We ran r2SCAN on r2SCAN+rVV10 geometries on a surface Zr atom (bonded to 7 O, and to O of the adsorbate; 1.2 Å below the adsorbate-free surface's top heavy atom) beside intact adsorbed RuCpEt(CO)2 on (1̄11)-oriented monoclinic ZrO₂ after surface hydroxylation (4.5 × 10¹⁴ OH/cm² in bridging sites) (surface concentration Γ = 0.75 nm⁻²) and found that its Zr Bader charge (ground state) is 2.70 e and its q_Bader(Zr) with the core hole (hole charge included) is 2.73 e.